Calculated properties

| compound | system | theory | remark | result |
|---|---|---|---|---|
| gaseous Te(SiMe3) | name: (trimethylsilyl)tellurium | binary-encounter-Bethe (BEB) theory on G0W0 levels//ωB97X-D3(BJ) | not checked against measurements | total electron impact ionisation cross-section at 50 eV 18.9 Å²; total electron impact ionisation cross-section at 70 eV 19.0 Å²; total electron impact ionisation cross-section at 100 eV 17.7 Å²; total electron impact ionisation cross-section at 200 eV 13.2 Å²; total electron impact ionisation cross-section at 500 eV 7.40 Å²; total electron impact ionisation cross-section at 1000 eV 4.40 Å² |
| amorphous In-Ga-Zn-O (In:Ga:Zn = 2:3:1) | O atom (bonded to 2 In and 1 Zn; 3.68 Å from the defect) at interstitial H (charge -1; as a hydroxyl; nearest metals Ga at 2.3 Å, Zn at 2.5 Å, Zn at 2.8 Å, Ga at 2.9 Å and In at 2.9 Å) | LAK on r2SCAN geometries | such values missed their lab check; a learned potential made the glass; it may ionize in a larger cell; metals trap two of the electrons, and in HSE06 such forms are almost never as stable as charge +1 | nuclear quadrupole coupling constant C_Q of ¹⁷O 4.62 MHz |